potassium hexafluoroarsenate(V) [R-3m], (11-20) surface plane, 3.7 Å film by WC => surface energy 0.1 J/m²